{"formula": "Ga2TeSe", "sg": "P3m1, #156", "case": "sheet, 4-layer", "xc": "PBE+D4", "ionization potential (IP) [eV]": 4.71}
{"formula": "In5As4Sb", "sg": "R3m, #160", "case": "(11-20) face, 8.7 Å thick", "xc": "LDA", "ionization potential (IP) [eV]": 4.92}
{"formula": "rutile-type SiO2", "case": "(100) face, 8.4 Å thick", "observed": "SiO2 (amorphous): ionisation energy = 9.4 eV", "xc": "HSE06@PBE", "ionization potential (IP) [eV]": 10.01}
{"formula": "ReMnS4", "sg": "P-1, #2", "case": "sheet, 1 ML", "xc": "PBE+D3(BJ)", "ionization potential (IP) [eV]": 5.76}